- intermetallic TiFeCo<sub>2</sub> (Pm-3m, no. 221): DFT-r2SCAN volume 12 Å³/atom
- intermetallic HfTaReOs (Pnma, no. 62): DFT-PBE volume 17 Å³/atom
- intermetallic ScAuBe (P6<sub>3</sub>/mmc, no. 194), nonmagnetic calculation: DFT-r2SCAN volume 16 Å³/atom
- NiAsO4 (P3121): r2SCAN+U volume 14 Å³/atom